DFT results

crystal; symmetry; case; functional; calculated bandgap energy [eV]
CsAlO2; I41/amd, No. 141; -; revTPSS; 4.59
CuNb2Sb3; P-4m2, No. 115; [001] axis strained by +1.5%, remaining dimensions unchanged; PBEsol+DMFT; 0.00
InScGe2O7; C2; -; GW (G₀W₀@r²SCAN); 5.21
La2Y2Sn2O; I4/mmm, No. 139; -; HISS; 0.00